We ran AMSET (on r²SCAN's bands) on Ba4As2Te in I-42d (light: 638, lifetime: 1, gap: G0W0, bands: semilocal) and found that its mobility of electrons in the cell is 21.7 cm²/(V s) and its mobility of holes in the cell is 22.8 cm²/(V s).